Calculated properties

[ωB97M-V//ωB97X-D3(BJ)] gaseous ScH(NMe2)2, name: bis(dimethylamido)hydridoscandium: Sc 3d character of the excess-electron orbital in the relaxed anion = 36 %, Sc 4s character of the excess-electron orbital in the relaxed anion = 30 %, share of the attached electron's orbital in the relaxed anion not accounted for by the isolated atoms' occupied shells = 28 %, r.m.s. radius of the attached electron's orbital in the geometry-optimised anion = 2.4 Å